Crystal, Space group, Functional, Mean electron effective mass [electron masses]
LuSbI6, C2, r2SCAN+rVV10, 1.30
T1-phase NaNbO3, Cmcm, r2SCAN meta-GGA, 0.51
orthorhombic Bi2CdGeO6, Pbcn, r2SCAN meta-GGA, 0.40
Rb2SeCl6, Fm-3m, r2SCAN+rVV10, 0.55